DFT results

FeNiP [P-62m] was studied in BEEF-vdW, where its magnetization M equals 0.43 Bohr magnetons per atom.
rhombohedral Co3AlRu3 [R3m] (-2.4% uniaxial strain along [0001]) was studied in r2SCAN meta-GGA (remark: not the ground state), where its magnetization M equals 1.17 Bohr magnetons per atom.
trigonal Ni2PtCo7 [P3m1] was studied in MVS, where its magnetization M equals 1.48 Bohr magnetons per atom.
tetragonal Pd9Co2Mn [P4/mmm] was studied in TM, where its magnetization M equals 0.91 Bohr magnetons per atom.
Within DFT (PBEsol), Mn3NbHg8 [P3m1] (at 10 GPa) is found to have a magnetization M of 0.79 Bohr magnetons per atom.
Within r2SCAN meta-GGA, orthorhombic Fe5Pt6Co [Cmmm] (at 10 GPa) is found to have a magnetization M of 1.65 Bohr magnetons per atom.
Within r2SCAN meta-GGA, tetragonal PtPd2Co2 [I4mm] is found to have a magnetization M of 0.99 Bohr magnetons per atom.
trigonal Pu2O2S [P-3m1] (+1.6% uniaxial strain along [0001]) was studied in DFT (PBEsol), where its magnetization M equals 2.00 Bohr magnetons per atom.
VPbGe [P3112] was studied in r2SCAN meta-GGA, where its magnetization M equals 0.33 Bohr magnetons per atom.
Within r2SCAN meta-GGA, monoclinic Pd2PtFe2Mn [C2/m] (on the lattice of MnFe2PtNi2) is found to have a magnetization M of 1.81 Bohr magnetons per atom.
tetragonal Cu2Ag2Co3 [I4mm] was studied in DFT-LDA, where its magnetization M equals 0.68 Bohr magnetons per atom.
Within r2SCAN meta-GGA, tetragonal Pt7Mn [I4/mmm] is found to have a magnetization M of 0.67 Bohr magnetons per atom.
Sr3MgV2O9 [P-3m1] was studied in PBE+U, where its magnetization M equals 0.00 Bohr magnetons per atom.
Within r²SCAN+rVV10, tetragonal FeCs2F5 [P4/mmm] is found to have a magnetization M of 0.00 Bohr magnetons per atom.
Within rVV10, monoclinic C4H12Br4CuN2 [C2/c] (at 12 GPa) is found to have a magnetization M of 0.04 Bohr magnetons per atom.
cubic NiFe3 [Pm-3n] was studied in TM, where its magnetization M equals 2.13 Bohr magnetons per atom.